At the PBEsol at r2SCAN's lattice level, a vacancy on the germanium sublattice next to an oxygen interstitial defect in zinc-blende Si0.5Ge0.5 (an ordered alloy, charge 0, C2v symmetry) shows a mean bond length d_O–Si from the defect O to its 2 nearest Si atoms (64-atom host supercell, 1×1×1 k-mesh) of 1.698 Å.